Simulation summary

At the AM05 level, CaSrO₂ (R3̄m, no. 166) (-4.5% (112̄0) biaxial strain) shows an energy relative to the unstrained cell of 44.62 meV/atom and a mean in-plane stress, positive in tension of -10.93 GPa.
According to DD-RSH-CAM, HfCu₂BaS₄ (I222, no. 23) (uniaxial [100] strain of +1.2%) has a calculated smallest direct gap of 3.143 eV.
According to r2SCAN meta-GGA, In₂Ni₂Co (P3m1, no. 156) (remark: doubtful) has a volume of 15.8 Å³/atom.
At the vdW-DF3-opt2 level, SnCdAu₂SeTe₃ (Cm, no. 8) shows an energy of formation of -0.10 eV/atom.
At the WC level, In3AlBi4 (P-4m2) (remark: doubtful: it includes the strain energy of another functional's geometry) shows an energy of formation of 0.06 eV/atom.
According to r2SCAN+D3(BJ)-ATM, NbSi3C4 (Cm) has an energy of formation of -0.05 eV/atom.
According to rSCAN, CSi₃ (R3m, no. 160) has a density of states within about 0.2 eV of the Fermi level of 0.155 states/eV per atom and a mean Fermi velocity of 6.618 10⁵ m/s.
At the DFT (PBEsol) level, Sn₂InPtBa (Imm2, no. 44) shows an energy of formation of -0.70 eV/atom.
At the Tersoff (force field) level, GeSi₃ (P4̄m2, no. 115) (at a pressure of 1.5 GPa) shows a volume of 20.3 Å³/atom.
When CaCO3 (trigonal, R-3c) is measured, the formation enthalpy is -1207 kJ/mol. According to WC, CaCO₃ (Imm2, no. 44) has an energy of formation of -2.28 eV/atom.
According to SOGGA11, Al3Ga2N4As (R3m) has a volume of 12.7 Å³/atom.
At the PET-MAD-S 1.6 (machine-learned potential) level, Ir2In2B (Immm) shows a shear modulus (Hill average) of 80.24 GPa, a Young's modulus (Hill average) of 207.1 GPa, a Poisson's ratio (Hill average) of 0.291, a longitudinal speed of sound in a polycrystal of 4.551 km/s, a transverse speed of sound in a polycrystal of 2.472 km/s and an elastic Debye temperature of 327.2 K.